With ωB97M-V with measured sublimation enthalpies, we obtain for the reaction Ni(CH2CHCH2)Cp(g) + 44/5 O2(g) → Ni(s) + 8 CO2(g) + 17/5 H2(g) + 8/5 H2O(g) (remark: this method missed its lab check) a ΔrH(298 K) of -38.79 eV.